r²SCAN+rVV10 predicts that monoclinic chromium tritelluride [P21/c, No. 14] has a shortest Cr–Te distance of 2.72 Å.

r²SCAN+rVV10 gives orthorhombic MnRhSe2 [Pmm2, No. 25] a shortest Mn–Se distance of 2.45 Å and a shortest Rh–Se distance of 2.45 Å.